Calculations on arsenic oxide trifluoride (P1) with r²SCAN+rVV10 yield a second-order elastic constant C44 of 6.3 GPa, a second-order elastic constant C55 of 22.3 GPa, a second-order elastic constant C66 of 8.0 GPa, a second-order elastic constant C14 of 2.8 GPa, a second-order elastic constant C15 of 7.8 GPa and a second-order elastic constant C16 of 2.6 GPa.